First-principles data

gas-phase abstraction MoH2(EtCp)2 + OH → MoH2(cyclo[C(CH2CH2)CHCHCHCH])(EtCp) + H2O
functional: ωB97X-D3(BJ)
Hirshfeld partial charge on the Mo atom of the first product: 0.35 e
distance between the newly bonded O and H atoms in the second product: 0.96 Å
Mayer bond order of the new O-H bond in the second product: 1.00
q<sub>Hirshfeld</sub>(O) in product 2: -0.33 e